- monoclinic AgCoF₄ (space group P2/m), Ni-on-Co substitution, substituted fraction x = 1/4: vdW-DF-cx (remark: doubtful: it includes the strain energy of another functional's geometry) substitution energy 0.42 eV
- rhombohedral Mg₄PdZn₂ (space group R3̄m), (0001) surface, 7.2 Å thick layer: PET-OMat-S (machine-learned potential) surface energy 0.70 J/m²
- tetragonal AgCuAl₂Se₄ (space group I4̄2m): DFT (r2SCAN) formation energy -0.71 eV per atom
- cubic Mo₃Ir (space group Pm3̄n), Hf-on-Mo substitution, Hf doping level: 4.17%: MVS (remark: doubtful) density of states within about 0.4 eV of the Fermi level 1.060 states/eV per atom
- UAsTe (space group P4/nmm), Bi substituting for Te, 1 in 8: rVV10 density of states within about 0.4 eV of the Fermi level 1.686 states/eV per atom, spin polarisation near the Fermi level 78.77 %, net spin moment of the cell 17.85 μB, largest spin moment on one atom 2.088 μB
- tetragonal Ta₂NbWC₄ (space group P4mm), (110) surface, 8.8 Å thick layer: DFT (r2SCAN) surface energy 1.53 J/m²
- triclinic Pd₈Al₇Ir (space group P1), closely spaced impurity pair: DFT (r2SCAN) shortest distance between the two Ir atoms 2.748 Å
- orthorhombic In₃Ga₂Al₃As₈ (space group P222), Sn-on-In substitution (site 2 of 3), substituted fraction x = 1/6: DFT (r2SCAN) lattice constant a 5.849 Å, lattice constant b 5.847 Å, lattice constant c 11.73 Å, mean distance from the doped site to its 4 nearest neighbours 2.680 Å, change in volume per atom 1.033 %